Calculated properties

We ran harmonic transition-state theory on r2SCAN+rVV10//rev-vdW-DF2 on the reaction cyclo[C(CHC)CHCHCHCH]* → CHCHCHCHCCHC* on Ru(10-11) (remark: the same calculation in rev-vdW-DF2 missed its lab check on barriers) and found that its log10 k<sub>fwd</sub> (s⁻¹) at 200 °C is 4.7, its log10 k<sub>fwd</sub> (s⁻¹) at 300 °C is 6.1, its log10 k<sub>fwd</sub> (s⁻¹) at 400 °C is 7.1 and its log₁₀ of the backward rate constant k<sub>b</sub> (s⁻¹) at 300 °C is 6.2.
When fcc Rh(100) with surface roughness modeled by 0.25 monolayer of extra Rh atoms at randomly chosen lattice positions (average of 2 samples, 116 Å² surface supercell) is calculated with r2SCAN (remark: not checked against measurements), the k∥-conserving fraction of electron reflection is 0.41 and the share of reflected electrons that change band is 0.42.
When a Zn atom (neighbours O at 1.86, 1.95 and 1.98 Å; H at 1.75 Å; nearest metal Zn at 2.60 Å; 1.75 Å from the defect) at an O vacancy holding one H (charge 0; as H on metal; the missing O was bonded to 2 In and 2 Zn; nearest metals Zn at 1.9 Å, Zn at 2.1 Å, In at 2.1 Å, In at 2.3 Å and In at 3.7 Å) in a-InGaZnO (In:Ga:Zn = 5:1:6) is calculated with r2SCAN (remark: not checked against measurements; a learned potential made the glass; the isotropic part lacks core polarization; this form is never the stable one in HSE06), the ⁶⁷Zn Fermi contact coupling constant is 1.9 MHz, the smallest-magnitude principal component of the zinc-67 hyperfine interaction is -1.9 MHz, the intermediate-magnitude principal value of the ⁶⁷Zn hyperfine tensor is -6.5 MHz and the principal ⁶⁷Zn hyperfine coupling constant of largest magnitude is 14.1 MHz.
When a surface Pt atom (bonded to 9 Pt, and to Cl of the adsorbate; level with the adsorbate-free surface's top heavy atom; one of 4 alike) beside the adsorbed product of the step HfCl4 → HfCl3* + Cl* on bare Pt(111) slab (adsorbate coverage of 0.94 per nm²) is calculated with RPBE ΔSCF on r2SCAN+rVV10 geometries (remark: its lab check passed, but had no case like this; the program warned about the relaxation's electronic state; the product may have lower forms), the binding energy E<sub>b</sub> of the platinum 4f7/2 level with respect to the Fermi energy after calibration to one experimental line is 70.92 eV and the E<sub>B</sub>(Pt 4f7/2) − E<sub>B</sub>(substrate Pt 4f7/2) is -0.14 eV.